We ran rev-vdW-DF2 on an ordered monolayer of the sulfonic acid C8H18O3S (R-SO3H → RSO3* + H*, R = octyl, H* on a surface anion) on bare GaN(10-10) surface (molecules packed at 4.06 per nm², 2 to a cell) (remark: this kind of calculation missed its lab check) and found that its adlayer thickness from the outermost atom of the uncoated surface to that of the adsorbates, disregarding hydrogen is 10.4 Å.

When La on Hf's site next to Zr on Hf's site in monoclinic HfO2 in P21/c (charge +1, spin 1, about C1 symmetry, nucleus: Zr with 7 O at 2.05 to 2.20 Å, part of the defect, 2.05 Å from the atom with the most spin) is calculated with PBEsol on HSE06 geometries, the CQ(⁹¹Zr) is 11.8 MHz and the spin density integrated over the atom's Voronoi cell is -0.016 electrons.

We ran r2SCAN meta-GGA on S trapped at a vacancy of W in cubic tungsten mononitride (WN) in Pm-3m (S coordinated by 3 W and 3 N, host N displaced from the lattice sites) and found that its lowest of the three local vibrational mode energies of S (host atoms fixed) is 27 meV, its second-lowest of the three local vibrational mode energies of S (host atoms fixed) is 44 meV and its highest vibrational mode energy ħω of S (host atoms fixed) is 69 meV.

When Pd interstitial in hydrogenated amorphous silicon carbonitride (a-SiCN:H, 39 at.% H) (charge state q = 0, arithmetic mean over cells) is calculated with PBEsol on r2SCAN geometries (remark: not checked against measurements; the glass is a bond-switching model), the Em for migration 10 Å away from the lowest-energy site is 1.43 eV.

When the recoil ejection of O from the surface of Ir(111), with a quarter layer of O in fcc hollows (2×2) (outward normal impulse on an outermost oxygen atom bound to the surface via 3 iridium neighbors, recoil energy 4.96 eV, one trajectory in a 1.02 nm² simulation cell at 0 K) is calculated with r2SCAN molecular dynamics, the O rise (t = 7.31 fs) is 0.53 Å, the O rise (t = 17.17 fs) is 1.05 Å, the O rise (t = 32.47 fs) is 1.58 Å and the O rise (t = 50.47 fs) is 2.03 Å.

When the reaction O-H* + SiH2Cl2 → O-SiH2Cl* + HCl (first ligand exchange) on hydroxylated C-type (bixbyite) In2O3(111) with 3.4 bridging OH per nm² (1.78 nm² supercell) is calculated with r2SCAN+rVV10, the E_HOMO − E_vac of the slab before the reaction step is -5.78 eV and the slab ε_LUMO referenced to the vacuum level (before reaction) is -4.04 eV.

When a surface Ga atom (bonded to 4 O, and to Cl of the adsorbate; 0.3 Å below the adsorbate-free surface's top heavy atom) beside reacted ZrCl4 (split into Cl3Zr (on Ga and O) and Cl (on Ga)) on pristine (010) facet of β-phase Ga2O3 (surface coverage 0.73 nm⁻²) is calculated with PBEsol ΔSCF on r2SCAN+rVV10 geometries (remark: its lab check passed, but had no case like this; the surface is metastable, as it has a lower form; its calibration, in a metal, may not carry over; other products may be lower), the Ga 2p3/2 binding energy (referenced to the vacuum level of the adsorbate-free surface, calibrated to one measured line) is 1123.03 eV.

We ran rev-vdW-DF2 on gaseous Bi2(Et)4 (from the crystal with space group P21/c, 2 formula units per primitive cell) and found that its molecular dipole moment is 0.12 D, its lowest harmonic vibrational wavenumber is 18 cm^-1, its mean Bi-Bi bond length is 3.022 Å and its Bi-C bond length (avg.) is 2.311 Å.

When the band of the bend of OH bonded to Si (mixed with the Si-O stretch of OH bonded to Si; the lower in wavenumber of 2 such; 2 modes per cell) at the reacting site after the step O-H* + (O)2Hf(C5H5)(NMe2)* → (O)3Hf(C5H5)* + HNMe2 (earlier: HfCp(NMe2)3 binds at O-H and loses NMe2 as HNMe2, then the grafted group loses NMe2 as HNMe2 to another O-H) on amorphous SiO2 with 4.1 OH/nm² (cell area 1.5 nm²) is calculated with GGA-PBEsol (remark: not checked against measurements; one small patch, and a learned potential made the glass; the product may have lower forms), the IR band intensity per simulation cell (electric field along the surface normal) is 57 km/mol.

We ran r2SCAN meta-GGA on a free-standing 1.17 nm thick (10-10) film of hexagonal elemental ruthenium (Ru) in P63/mmc (10 atomic planes, Ru termination top and bottom with bulk-truncated d12 = 0.78 Å, ordered Cl adsorption on the top side, coverage 8.7 atoms/nm²) (remark: magnetic here, unlike the bulk, perhaps spuriously; functionals differ widely on its moments) and found that its maximum atomic magnetic moment is 0.48 μB, its minimum local magnetic moment (negative if antiparallel to the largest) is -0.34 μB and its sum of local magnetic moments per 11-atom cell is 0.23 μB.

We ran r2SCAN meta-GGA on an O atom (bonded to 2 In, 1 Ga and 1 Zn; 2.37 Å from the defect) at interstitial H (charge +1; as a hydroxyl; nearest metals In at 2.6 Å, In at 2.7 Å, In at 2.7 Å, Zn at 2.9 Å and Ga at 2.9 Å) in amorphous indium gallium zinc oxide with an atomic ratio of In:Ga:Zn = 5:1:6 (remark: such values missed their lab check; a learned potential made the glass; includes a lasting rearrangement of the glass) and found that its ¹⁷O QCC (C_Q) is 3.85 MHz and its EFG tensor asymmetry is 0.85.

We ran r2SCAN on HSE06 geometries on a complex of a substitutional Mg impurity at the Si site and a substitutional As impurity at the Si site in 4H-carborundum (4H, q = 0, S = 1/2, Si(k)–Si(k) sites, approx. C1 symmetry) and found that its sum of As atomic spin populations is 0.00 electrons, its sum of C atomic spin populations is 0.92 electrons, its sum of Mg atomic spin populations is 0.05 electrons and its sum of Si atomic spin populations is 0.03 electrons.

When interstitial He at the 90° Shockley partial in Si in Fd-3m (Burgers vector 1/6⟨112⟩, line along ⟨110⟩, glide plane (111), core structure: glide set, with the double-period reconstruction, one defect per 15.4 Å of line) is calculated with HSE06 on r2SCAN geometries (remark: the same calculation in r2SCAN missed its lab check), the defect–dislocation interaction energy, attraction counted as positive, Fermi energy 0.09 eV above the valence band edge is 0.53 eV and the defect–dislocation interaction energy, attraction counted as positive, Fermi energy 0.97 eV above the valence band edge is 0.53 eV.

We ran rev-vdW-DF2//r2SCAN+rVV10 on the reaction C2H5* → H* + C2H4(g) (β-hydride elimination; the group's β H atom goes to a surface P atom that is bonded to its site) at two bonded surface atoms (In-C2H5 and bare P) on otherwise clean InP(111)A 2×2 surface (1.80 nm² surface cell) (remark: not checked against measurements) and found that its reverse barrier from the adsorbed products is 0.42 eV.

When an In atom (bonded to 5 O; to 6 O without the defect; 2.29 Å from the defect) at an O vacancy with one H 2.3 Å away (charge -1; as H on metal; the missing O was bonded to 2 In and 2 Zn; the metals nearest to the vacant site are Zn at 1.6 Å, In at 1.8 Å, Zn at 1.9 Å, In at 2.3 Å and Ga at 3.4 Å) in amorphous InGaZnO4 (cooled at 270 K/ps) is calculated with LAK on r2SCAN geometries (remark: such values missed their lab check, which had only other elements; a learned potential made the glass; it may ionize in a larger cell; metals trap two of the electrons, and in HSE06 such forms are almost never as stable as charge +1), the nuclear quadrupole interaction constant C_Q(¹¹⁵In) is 239 MHz.

We ran r2SCAN+rVV10 with spin–orbit coupling on the Fe adatom defect in free-standing monolayer h-BN (remark: such values missed their lab check) and found that its charge-state transition level (+1/0) referenced to the VBM is 0.99 eV, its Fermi-level position of the +1/0 charge-state transition, with the vacuum level as zero is -5.05 eV, its charge-state transition level (0/−1) referenced to the VBM is 4.44 eV and its Fermi-level position of the 0/-1 charge-state transition, with the vacuum level as zero is -1.60 eV.

When the ligand transfer F* + B(CH3)3 → CH3* + BF(CH3)2, which hands CH3 to the added Al atom (originally bonded to 5 F) on AlF3/α-AlF3(01-12) with one AlF3 unit added (1.92 nm² surface cell) is calculated with ωB97M-V//r2SCAN+rVV10 (remark: not checked against measurements), the binding energy of the reactant on the surface before reaction (negative if bound) is -0.70 eV, the reaction energy to the adsorbed products, referenced to the separated reactants, excluding desorption is -0.10 eV and the energy change of reaction at infinite separation of reactants and products, using the lowest-energy form of the surface found is 0.17 eV.

We ran PBE0-D3(BJ)//ωB97X-D3(BJ) on the product-side complex on the gas-phase ligand-exchange pathway from TaF5 + Ga(CH3)3 to Ta(CH3)F4 + Ga(CH3)2F (S = 0) (remark: not checked against measurements) and found that its enthalpy at 298 K with respect to the infinitely separated reactants is -84.5 kJ/mol.

When sulfur solute at the Σ9 (114)[1-10] coincidence-site-lattice symmetric tilt boundary in bcc tungsten (areal solute density 1/0.85 nm⁻²) is calculated with r2SCAN meta-GGA (remark: not checked against measurements), the segregation energy to the free surface, referenced to a substitutional solute in bulk W, without solute migration to another surface site after cleavage (negative favours segregation) is -5.68 eV.

We ran B3LYP-D4/C-PCM with no outer waters on aqueous [Sr(C10H12N2O8)(H2O)3]²⁻ (tricapped trigonal prismatic, singlet, ligand bound by 2 amine N and 4 carboxyl O; ligand, in any protonation state: ethylenediaminetetraacetate) and found that its highest harmonic vibrational frequency is 3851 cm^-1.

When an O atom (bonded to 4 In; 2.63 Å from the defect) at an O vacancy (charge 0; the missing O was bonded to 3 In and 1 Ga; nearest metals In at 1.9 Å, In at 2.1 Å, In at 2.3 Å, Ga at 2.9 Å and Zn at 3.3 Å) in amorphous indium gallium zinc oxide with an atomic ratio of In:Ga:Zn = 3:1:2 is calculated with r2SCAN meta-GGA (remark: not checked against measurements; a learned potential made the glass; with the core hole its sign may differ), the initial-state O 1s core-level binding energy shift relative to the O average in the defect-free film is 0.01 eV and the initial-state O 1s core-level shift (CLS) from the same atom's binding energy in the pristine structure is 0.08 eV.

When the band of the umbrella of CH3 bonded to Si (3 modes per cell) at the reacting site after the step SiMe3(NMe2) → SiMe3* + NMe2* on bare monoclinic ZrO2(-111) (1.3 nm² cell) is calculated with GGA-PBEsol (remark: not checked against measurements; the product may have lower forms; rough, from few k-points), the integrated IR absorption intensity per cell, summed over both in-plane polarisations is 100 km/mol.

When the reaction Co(iPr-dad)2* → Co(CH3CH(CH3)NCHCNCH(CH3)CH3)(iPr-dad)* + H* on Si-terminated CoSi2(111) precovered with 2.0 N(CH3)2 per nm² (1.49 nm² cell, iPr-dad: 1,4-diisopropyl-1,4-diazabutadiene) is calculated with r2SCAN+rVV10//rev-vdW-DF2 (remark: the same calculation in rev-vdW-DF2 missed its lab check on clean surfaces' barriers; the barrier may be too high, as the path starts above the reactants' lowest state), the barrier height from the adsorbed reactant to the transition state is 1.05 eV and the transition-state destabilisation relative to the clean surface, both energies referenced to the gas (positive = less stable) is 0.42 eV.

We ran TASK on r2SCAN geometries on Nb_Ga-doped α-Ga2O3 (R-3c) at 3.12% Ga-site occupancy (1.3×10^21 cm^-3) (periodically doped with neutral impurities, r2SCAN cell parameters from before doping, excluding SOC) (remark: not checked against measurements; one dopant per cell can't show mixed charge states) and found that its free carriers per dopant in the host bands is 0.00.